Calculated properties

r²SCAN+rVV10 with HSE06 band edges gives Pca21 HfO2(110) on I-42d AgAlTe2(110) a valence band offset of HfO2 with respect to AgAlTe2 of -3.52 eV and a conduction band offset of HfO2 with respect to AgAlTe2 of 0.554 eV.

r²SCAN gives orthorhombic Ag4Cd3Sn (space group Pmma, #51) a ρ_calc of 9.47 g/cc, a cohesive energy E_c of 2.25 eV atom⁻¹ and a total density of states (TDOS) at E_F of 0.28 per eV per atom.